* all-amorphous Y2O3-on-SiO2 stack, Y atom (bonded to 7 O at 2.25 to 2.64 Å; 2.8 Å into the amorphous Y2O3 from the interface) in a stack: r²SCAN ΔSCF on HSE06 geometries (remark: atoms' shifts narrowly missed their lab check; one small model of the interface) ΔEB(Y 3d) referenced to the average line position inside the a-Y2O3 layer 0.03 eV